Simulation summary

compound  symmetry  case  method  remark  result
strontium nickelate (SrNiO$_{3}$)  #182  -  r²SCAN+U  -  mass density 4.70 g cm⁻³; signed distance to the hull of all other phases (positive above) 70 meV atom⁻¹
La$_{3}$Y$_{2}$Hf$_{5}$N$_{10}$  #166  -  r2SCAN  -  modulus of rigidity (G) 139 GPa; Young's modulus (Y) 339 GPa
RbCl·H$_{2}$O  #25  -  r²SCAN+rVV10  -  volume per atom 20.0 Å³/atom
RhIrP  P42/mmc  -  r2SCAN  -  magnetic moment per atom 0.00 μB per atom
TaW$_{2}$Mo  #1  (10$\bar{1}$) facet  r2SCAN  -  surface energy γ 3.26 J/m^2
Hf(CN2)2  P42/mnm  interstitial He  r2SCAN  -  He–host binding energy for a single guest atom 0.00 eV; effective volume of one added helium atom -0.1 Å^3; change in total magnetization of the cell upon insertion of one He atom 0.00 μ_B
HfPt$_{8}$  #139  -  r2SCAN  -  formation energy per atom -0.56 eV per atom
Ti3NbCd2AlPbC2  R-3m  -  r²SCAN+rVV10  -  formation energy per atom -0.53 eV per atom
CH$_{3}$NH$_{3}$TlGe$_{2}$Cl$_{6}$  #1  -  HSE06  -  calculated E$_{g}$^dir 4.02 eV
LiGdHg$_{7}$Zn$_{7}$Se$_{8}$S$_{8}$  #8  (010) facet  r²SCAN+rVV10  -  valence band maximum below the vacuum level 5.97 eV
La$_{2}$Pa  #139  -  r²SCAN+rVV10  -  compression modulus 40 GPa
RbScCr$_{2}$O$_{8}$  #62  -  r2SCAN  -  formation energy per atom -2.37 eV per atom
Sr11As6O2  P-4m2  -  r2SCAN  -  mass density 4.29 g cm⁻³; signed distance to the hull of all other phases (positive above) 45 meV atom⁻¹; cohesive energy of the solid 3.92 eV per atom
AgTaWS4  Cmcm  -  r²SCAN+rVV10  -  formation energy per atom -0.88 eV per atom
SrFe$_{7}$Sc$_{15}$InS$_{32}$  #8  -  HSE06  -  volume per atom 21.5 Å³/atom
BaScGa  #189  (10$\bar{1}$0) facet  PBEsol  perhaps lowered by a distortion  surface energy γ 0.58 J/m^2
Ba$_{8}$ScHf$_{3}$Ta$_{4}$O$_{24}$  #221  -  r2SCAN  -  compression modulus 177 GPa
ThRu$_{2}$P$_{2}$  #154  (10$\bar{1}$0) facet  r2SCAN  may be polar  surface energy γ 1.83 J/m^2
InAlP$_{2}$  #26  -  HSE06 with spin-orbit coupling where it matters, averaged at 300 K, over all directions  -  average hole effective mass (HSE06) 0.57 m₀
Cs2MgGeTe4  Fddd  -  r²SCAN+rVV10  -  volume per atom 41.8 Å³/atom
PtCd4  Im-3m  no spin  r2SCAN  -  mass density 8.87 g cm⁻³; cohesive energy of the solid 2.26 eV per atom; density of states at the Fermi level 0.228 per eV per atom
Cu3Au-type Mg$_{3}$In  -  -  r2SCAN  -  modulus of rigidity (G) 24 GPa; Young's modulus (Y) 60 GPa
W4GeSi5  Pmma  -  r2SCAN  -  calculated band gap 0.00 eV
Ra$_{2}$P$_{2}$S$_{6}$  #157  -  r²SCAN+rVV10  -  volume per atom 25.5 Å³/atom